Formula  Symmetry  System  Method  Remark  Result
Zr3Ta5C8  Cm, No. 8  neutral tantalum vacancy defect (site 4 of 5), 48-atom cell, from the pure elements  rMS-RPBEl  doubtful: it includes the strain energy of another functional's geometry  energy of formation 5.7 eV
Y2NiAl  P4/mmm, No. 123  -  DFT (r2SCAN)  -  density of electronic states g(E) within roughly 0.4 eV on either side of the Fermi level 0.591 states/eV per atom
MgPd5Bi  P4/mmm, No. 123  -  DFT (PBEsol)  -  density of electronic states g(E) within roughly 0.4 eV on either side of the Fermi level 0.477 states/eV per atom
spinel HgCr2Se4  -  neutral selenium antisite on the mercury site, 28-atom cell  hybrid DFT (HSE06)  -  density of electronic states g(E) within roughly 0.4 eV on either side of the Fermi level 0.012 states/eV per atom; total magnetic moment per cell 24 μ_B; max. atomic spin moment m_s 3.170 μ_B